With DLPNO-CCSD(T)/CBS//B3LYP-D4 plus ωB97M-V/SMD solvation, we obtain for the aqueous reaction HCl + Al(OH)2(NHAlCl2(H2O))(H2O) → Al(OH)2(NH2)(H2O) + AlCl3(H2O) (undissociated molecules at 1 mol/L in pure water, no explicit solvent) (remark: checked against only a few measurements) a free-energy change ΔG from reactants to products at 25 °C of -57.2 kJ mol⁻¹.

With ωB97M-V/SMD//B3LYP-D4, we obtain for the reaction H2O + SiF3(OHf(OH)3) → SiF3(OH) + Hf(OH)4 in aqueous solution (pure water as a continuum only, non-dissociated solutes at 1 mol/L) (remark: checked against only a few measurements) a free-energy change ΔG from reactants to products at 25 °C of 28.6 kJ mol⁻¹ and an electronic reaction energy of 50.1 kJ mol⁻¹.

Calculations on the aqueous reaction CH3C(O)OOH + SiF2(OH)(CH2SiH3) → CH3COOH + SiF2(OH)(OCH2SiH3) (undissociated molecules at 1 mol/L in pure water, no explicit solvent) with DLPNO-CCSD(T)/CBS//B3LYP-D4 plus ωB97M-V/SMD solvation (remark: checked against only a few measurements) yield a free-energy change ΔG from reactants to products at 25 °C of -306.7 kJ mol⁻¹.

Calculations on the reaction H2O2 + Ti(NH2)3(NHTi(NH2)3) → Ti(NH2)4 + Ti(NH2)3(OOH) in aqueous solution (pure water as a continuum only, non-dissociated solutes at 1 mol/L) with ωB97M-V/SMD//B3LYP-D4 (remark: checked against only a few measurements) yield a free-energy change ΔG from reactants to products at 25 °C of -51.8 kJ mol⁻¹ and an electronic reaction energy of -39.1 kJ mol⁻¹.